We ran r²SCAN with HSE06 band edges on Bi at the Zn position in ordered ZnSe₀.₂₅S₀.₇₅ [P-43m, #215] (an ordered alloy, with the pure elements as reservoirs) (remark: not converged with the cell's size; not checked against measurements) and found that its defect formation energy E^f for a mid-gap Fermi level is 2.65 eV and its most stable charge state with the Fermi level at midgap is 1 e.

When TiI₄* dissociation to TiI₃* and I* on N(CH₃)₂-precovered (3.7 nm⁻²), Si-terminated C54-TiSi₂(111) (1.36 nm² cell) is calculated with r²SCAN+rVV10//rev-vdW-DF2 (remark: the same calculation in rev-vdW-DF2 missed its lab check on clean surfaces' barriers; the surface itself rearranges; the layer rearranges into a higher form than its reference, and a lower one may exist; it binds differently on the clean surface; the clean surface's value is doubtful), the E_TS(covered) − E_TS(clean), both relative to the gas phase is 1.96 eV.

When C on Si's site next to C on Si's site in 4H-SiC [P63mc] (4H polytype, charge +1, spin 1/2, on the quasi-cubic site of Si and the quasi-cubic site of Si, about C1 symmetry, nucleus: C with 3 C at 1.52 to 1.53 Å, part of the defect, 2.73 Å from the atom with the most spin) is calculated with PBEsol on HSE06 geometries, the isotropic ¹³C hyperfine coupling constant is 10.7 MHz, the dipolar part of the ¹³C hyperfine interaction, (A∥ − A_iso)/2 is -0.94 MHz and the net unpaired spin inside the atomic Voronoi polyhedron is 0.003 electrons.

We ran r²SCAN+rVV10 on the band of the Co-C stretch of CH bonded to two C and Co (mixed with the motion of the slab's own bonds; one mode per cell) at the reacting site after the step aniline → NHPh* + H* (aniline dissociates at a bond to H) on bare cobalt (0001) substrate (0.8 nm² cell) (remark: not checked against measurements; the product may have lower forms) and found that its IR intensity per cell from the dynamic dipole normal to the surface is 0.2 km/mol.

We ran harmonic transition-state theory on RPBE//rev-vdW-DF2 on the reaction Cu(hfac)(cod)* → Cu(cod)* + hfac* on Al-terminated θ-CuAl2(001) precovered with 3.8 CH3 per nm² (1.83 nm² cell, cod: 1,5-cyclooctadiene, hfac: hexafluoroacetylacetonate) (remark: the surface itself rearranges; the search may have missed a lower arrangement of the layer; may be too fast, as any rise to the separated fragments isn't counted) and found that its common logarithm of the reaction probability per surface collision from the gas phase at 300 °C, layer blocking not included is -5.2.

When randomly placed Cu atoms on Mo sites in Mo [Im-3m] (12.0 per 100 lattice sites) is calculated with r²SCAN on PBEsol geometries, the approximate Mo share of the projected DOS at the Fermi level is 92 % and the approximate Cu share of the projected DOS at the Fermi level is 8 %.

We ran transition-state theory on RPBE with PBEsol's prefactor on a single Zn adatom at a close-packed step of Nb(110) (remark: the same calculation in r2SCAN+rVV10 missed its lab check on barriers; the slab's magnetism may be an artefact; the prefactor is assumed, and may be tenfold off) and found that its Γ_ex per path for step descent at 25 °C is 0.051 s⁻¹, its Γ_ex per path for step descent at 100 °C is 26 s⁻¹, its Γ_ex per path for step descent at 250 °C is 31000 s⁻¹ and its Γ_ex per path for step descent at 400 °C is 1.6e+06 s⁻¹.

We ran PBEsol ΔSCF on r²SCAN+rVV10 geometries on a C atom (bonded to H, O and 2 C) of intact adsorbed AlMe2(OiPr) on TiN(111), with a full layer of NH in the places of the next N (coverage 1.08 per nm²) (remark: its lab check passed, but had no case like this; an idealized termination; the hole is probably overscreened in this small cell) and found that its binding energy of the C 1s photoemission line (zero at the Fermi level, calibrated using one measured line) is 287.12 eV.

When gaseous Co(CO)2(NO)(PMe3)⁻ (doublet, anion of: dicarbonyl(nitrosyl)(trimethylphosphine)cobalt) is calculated with ωB97X-D3(BJ), the ZPE correction is 3.727 eV.

We ran rev-vdW-DF2//r²SCAN+rVV10 on the reaction O-H* + WF6 → O-WF5* + HF (first ligand exchange) on dried amorphous SiO2, with strained, exposed Si and 1.4 free OH per nm² (1.45 nm² cell) (remark: r2SCAN+rVV10 missed its lab check on barriers; may bind too strongly, as part of the slab is held; one patch of a glass that a learned potential made) and found that its energy barrier relative to the adsorbed reactants is 0.78 eV and its overall barrier for reaction and desorption, taken as the largest uphill energy difference from any earlier to any later state is 0.78 eV.

When the gas-phase abstraction Rh(MeCp)(chd) + CH3 → Rh(cyclo[C(CH2)CHCHCHCH])(chd) + CH4 (chd: 1,3-cyclohexadiene) is calculated with r²SCAN-D4//ωB97X-D3(BJ) (remark: the same calculation in ωB97M-V missed its lab check on transition metals' reaction enthalpies), the reaction enthalpy ΔH_r (298 K) is -60.1 kJ/mol.

When C on N's site with added H near the interface of Al2O3 on GaN(0001) (1.5 Å into the GaN from interface 1, the Ga face, (0001), of GaN against Al2O3) is calculated with r²SCAN (remark: one site in one model; its depth differs with its charge; this method missed its lab check), the bond length O-H (q = 0) is 0.972 Å, the harmonic O-H stretch frequency at charge 0 is 3654 cm^-1, the anharmonic ν̃(O–H) stretch, charge state 0 is 3476 cm^-1, the harmonic ω(O-D) at charge state 0 is 2660 cm^-1 and the O-D stretch frequency including anharmonicity, defect charge 0 is 2565 cm^-1.